Al16Sb15Te in I-43m was studied in DFT-r2SCAN, where its shear modulus μ equals 21 GPa and its modulus of elasticity equals 56 GPa.
The (100) surface of La2GeS in I41/amd was studied in DFT-r2SCAN, where its specific surface energy equals 0.66 J m-2.
Li2Ca7Mg12P12S2 in P3m1 (gap: G0W0, wavelength: 589, thickness: 500) was studied in r²SCAN with independent particles and G0W0's gap, at 589 nm, where its sub-direct-gap refractive index n(589 nm) equals 2.59 and its optical birefringence at λ = 589 nm (provided ħω is below the direct bandgap) equals 0.037.
LaSeS in P21/c was studied in DFT-r2SCAN, where its bulk modulus B0 equals 72 GPa.
Within r²SCAN's bands fitted to HSE06's (with spin-orbit coupling), Sc2WB6 in R-3m (temperature: 600, bands: hse06, doping: 20) is found to have a band gap (+) or band overlap (−) of the band structure used, in HSE06 with SOC of -0.89 eV.
The (103) surface of SrRh2Bi2 in P4/nmm was studied in DFT-r2SCAN, where its specific surface energy equals 0.72 J m-2.
Within Boltzmann equation in r²SCAN+U, double perovskite Ca2FeWO6 is found to have a wave-like tunneling fraction of the lattice thermal conductivity at 300 K from the Boltzmann transport equation with r2SCAN+U of 12.76 % and a r2SCAN+U BTE mode-averaged phonon linewidth normalized by frequency at 300 K of 2.50 %.
The (110) surface of orthorhombic cobalt ditelluride in Pnnm was studied in DFT-r2SCAN, where its E_vac − EF equals 5.09 eV.
Within Boltzmann equation in r²SCAN, Al6As4O15 in P-1 (temperature: 300) is found to have a κl,avg (300 K, phonon BTE, r2SCAN) of 12.68 W m-1 K-1, a r2SCAN average phonon linewidth-to-frequency ratio at 300 K of 1.1 % and a relative coherence contribution to the lattice thermal conductivity at 300 K (BTE, r2SCAN) of 4.61 %.
C15 PrFe2 was studied in DFT-r2SCAN (remark: 4f moments left out), where its net magnetization equals 1.37 μ_B/atom.
Within DFT-r2SCAN, Ti2Ta2O9 in C2/m (temperature: 300) is found to have a lattice thermal conductivity along the c axis at 300 K (BTE, r2SCAN) of 3.72 W m-1 K-1.
Within r²SCANh, zinc tungstate in P2/c is found to have an electronic contribution to the dielectric constant of 4.60, a lowest optical phonon frequency at Γ of 88 cm-1 and a highest phonon frequency at Γ with the non-analytical term correction of 923 cm-1.
Within r²SCAN+rVV10, SbSe in P21/m is found to have an energy relative to competing phases of 23 meV/atom.
Within r²SCAN+rVV10, Li6NiSc2O7 in P-1 is found to have a mean atomic volume of 10.1 Å3/atom.
Si7As5 in P2/m was studied in DFT-r2SCAN, where its E_form equals -0.09 eV atom⁻¹.
BaCaLa2O2F6 in R3m was studied in DFT-r2SCAN, where its shear modulus μ equals 39 GPa and its modulus of elasticity equals 103 GPa.
Zn4Sn2SeS3Cl8 in P2/c was studied in DFT-r2SCAN, where its bulk modulus B0 equals 16 GPa.
BeGeO3 in Aem2 was studied in DFT-r2SCAN, where its calculated minimum vertical gap between the valence and conduction bands equals 4.71 eV.
Within DFT-r2SCAN, Cu6Al2Si in Immm is found to have an E_form of -0.12 eV atom⁻¹.
phosphorus oxynitride in Cc was studied in G0W0 from r²SCAN, where its calculated minimum direct band gap (G0W0+SOC) equals 8.70 eV and its smallest vertical gap minus band gap by single-shot GW including spin-orbit effects equals 0.60 eV.
In the lab, Zr (α (hcp), P63/mmc) shows a mean surface energy of 1.9 J/m². The (0001) surface of zirconium in R-3m was studied in r²SCAN+D4, where its specific surface energy equals 1.74 J m-2.
Within linear response in r²SCAN, CoBe2 in P-62m (spin-orbit: if heavy) is found to have a λep of 0.33.
InGaSe3 in Cc was studied in DFT-HSE06, where its calculated VBM–CBM gap equals 1.76 eV.
Within DFT-r2SCAN, Ca4Tm9H4O8F15 in P63mc is found to have a ρ of 7.09 g cm⁻³ and an energy relative to competing phases of 25 meV/atom.